Simulation summary

V7Ir in I4/mmm; r²SCAN; density: 8.63 g/cm³; energy above competing phases: -9 meV/atom; cohesive energy: 5.29 eV/atom; states at Fermi level: 0.89 per eV per atom
Fe6AlMoP8Se8 in P1; r²SCANh; density: 5.83 g/cm³; energy above competing phases: 268 meV/atom
K2SbAs in P21/c; r²SCAN+rVV10; density: 3.39 g/cm³; energy above competing phases: -2 meV/atom; cohesive energy: 2.51 eV/atom
AgCuAuTaTe4 in P-42m; r²SCAN+rVV10; density: 7.55 g/cm³; energy above competing phases: 13 meV/atom; cohesive energy: 3.91 eV/atom
Sr7PbO8 in Fm-3m, No. 225; r²SCAN; density: 5.71 g/cm³; energy above competing phases: 14 meV/atom; cohesive energy: 5.13 eV/atom
HgHf2S4 in P-3m1; r²SCAN; density: 6.43 g/cm³; energy above competing phases: 20 meV/atom; cohesive energy: 5.10 eV/atom
Ti3Ag2Al4 in I4/mmm; r²SCAN; density: 5.33 g/cm³; energy above competing phases: 29 meV/atom; cohesive energy: 4.12 eV/atom; states at Fermi level: 0.54 per eV per atom
Zr12Si8SeS3 in Pmm2, No. 25; r²SCAN; density: 5.76 g/cm³; energy above competing phases: 42 meV/atom; cohesive energy: 6.08 eV/atom; states at Fermi level: 0.36 per eV per atom
Zr8B5AsN4 in P-3m1, No. 164; r²SCAN; density: 6.78 g/cm³; energy above competing phases: 83 meV/atom; cohesive energy: 6.87 eV/atom; states at Fermi level: 0.27 per eV per atom
WMo2Ni3Pd3 in Pmmn, No. 59; r²SCAN; density: 11.89 g/cm³; energy above competing phases: 86 meV/atom; cohesive energy: 5.04 eV/atom; states at Fermi level: 0.74 per eV per atom
HgCd2F6 in P-3m1, No. 164; r²SCAN+rVV10; density: 7.51 g/cm³; energy above competing phases: 5 meV/atom; cohesive energy: 3.20 eV/atom
Cs3Ta2As4O12Cl in P-3, No. 147; r²SCAN; density: 4.67 g/cm³; energy above competing phases: 52 meV/atom; cohesive energy: 5.00 eV/atom
SrSeO3 in P21/c, No. 14; r²SCAN+rVV10; density: 4.56 g/cm³; energy above competing phases: 10 meV/atom; cohesive energy: 4.74 eV/atom
WRu2Os in Ama2, No. 40; r²SCAN; density: 16.86 g/cm³; energy above competing phases: -1 meV/atom; cohesive energy: 7.22 eV/atom; states at Fermi level: 0.93 per eV per atom
LuNi2Al3 in P6/mmm, No. 191; r²SCAN; density: 6.79 g/cm³; energy above competing phases: 36 meV/atom; cohesive energy: 4.71 eV/atom; states at Fermi level: 0.45 per eV per atom
Rb2HfF6 in P-3m1, No. 164; r²SCAN; density: 4.99 g/cm³; energy above competing phases: -21 meV/atom; cohesive energy: 5.16 eV/atom
NdN in Fm-3m; r²SCAN; density: 7.67 g/cm³; vs experiment: density = 7.7 g/cm³ (X-ray density)
La3As2Cl2 in R-3m; r²SCAN+D4; density: 5.03 g/cm³; energy above competing phases: 1 meV/atom; states at Fermi level: 0.22 per eV per atom
Na2LiNbO4 in P2/c, No. 13; r²SCAN; density: 3.96 g/cm³; energy above competing phases: 8 meV/atom; cohesive energy: 5.18 eV/atom
Os2TaAl in Fm-3m; r²SCAN; density: 16.49 g/cm³; cohesive energy: 7.60 eV/atom; states at Fermi level: 0.03 per eV per atom
SbI in C2/m; r²SCAN+rVV10; density: 5.40 g/cm³; energy above competing phases: 29 meV/atom; cohesive energy: 2.34 eV/atom
Cu2Ga2Te3S in C2; r²SCAN+rVV10; density: 5.76 g/cm³; energy above competing phases: 29 meV/atom; cohesive energy: 3.50 eV/atom
NbWO5 in P2/m, No. 10; r²SCAN+U; density: 6.21 g/cm³; energy above competing phases: 35 meV/atom; states at Fermi level: 0.09 per eV per atom
SrTh3Al8 in P6/mmm; r²SCAN; density: 5.70 g/cm³; energy above competing phases: 38 meV/atom; cohesive energy: 4.44 eV/atom; states at Fermi level: 0.37 per eV per atom
wolframite-type InVO4 in P2/c, No. 13; r²SCAN+rVV10; density: 5.85 g/cm³; energy above competing phases: 29 meV/atom; cohesive energy: 5.45 eV/atom; vs experiment: InVO4 (phase not stated): density = 4.61 g/cm³ (crystalline phase)
YAgF4 in P3, No. 143; r²SCAN; density: 5.87 g/cm³; energy above competing phases: 7 meV/atom; cohesive energy: 5.11 eV/atom
Zn26SnTe27 in F-43m; r²SCAN+rVV10; density: 5.65 g/cm³; energy above competing phases: 31 meV/atom; cohesive energy: 2.62 eV/atom
MoTe2 in Pmn21, No. 31; r²SCAN+rVV10; density: 7.46 g/cm³; energy above competing phases: 15 meV/atom; cohesive energy: 3.96 eV/atom; states at Fermi level: 0.22 per eV per atom; vs experiment: MoTe2 (P63/mmc): cohesive energy = 4.05 eV per atom (heats of formation); MoTe2 (hexagonal, P63/mmc): density = 7.7 g/cm³ (298 K)
Pt4Cu3Au12 in R3, No. 146; r²SCAN; density: 18.01 g/cm³; energy above competing phases: 51 meV/atom; cohesive energy: 3.98 eV/atom; states at Fermi level: 0.30 per eV per atom
C51O in R3, No. 146; HSEsol; density: 3.60 g/cm³; energy above competing phases: 143 meV/atom
Sr3(BO3)2 in C2/c, No. 15, non-spin-polarized; r²SCAN; density: 4.22 g/cm³; cohesive energy: 6.26 eV/atom
NaAlSe2 in I4/mcm, No. 140; r²SCAN; density: 3.73 g/cm³; energy above competing phases: 24 meV/atom; cohesive energy: 3.64 eV/atom